Calculations on AgCdPS4 (I-4, #82) with r²SCAN yield a density of 4.08 g/cm³ and a cohesive energy of 3.16 eV/atom.